Simulation summary

r²SCAN+rVV10 gives Re substituting for Sn in SnSb2Te4 [R-3m] (1 in 4) a total spin moment ms of the cell of 1 μ_B and a largest atomic spin magnetic moment of 0.715 μ_B. PBEsol gives neutral H at an interstitial site in FeNiAs [P31m] (supercell size: 27 atoms) (remark: not the ground state) a density of electronic states g(E) within roughly 0.4 eV on either side of the Fermi level of 0.752 states/eV per atom, a DOS spin polarization near EF of -49.38 %, a total spin moment ms of the cell of 11.13 μ_B and a largest atomic spin magnetic moment of 1.519 μ_B. HSE06+D3 gives ZrSHBr [R3m] a hole effective mass mh* harmonically averaged over directions of 0.903 m_0. LDA gives a neutral Ag antisite on the Sb site (site 1 of 2) in AgSbTe2 [P-3m1] (supercell size: 36 atoms) a density of electronic states g(E) within roughly 0.4 eV on either side of the Fermi level of 0.456 states/eV per atom. PET-OMAD-S (machine-learned potential) predicts that TaRuRhGa [I-4m2] (remark: without LO-TO splitting) has an ω_max(Γ) of 216 1/cm. r2SCAN predicts that SrCa5O6(010) surface [C2/m] (slab thickness = 15.4 Å) has a CBM depth below vacuum of 1.1 eV. r2SCAN predicts that AgTlO2 [R-3m] has an enthalpy of formation of -0.6 eV per atom. HSE06+D3(BJ) predicts that Re incorporated on the Mo sublattice (next to 6 S) in MoVS3Te [P-6m2] (on 1 of 6 sublattice sites) (remark: doubtful: it includes the strain energy of another functional's geometry) has an energy of substitution of 1.4 eV.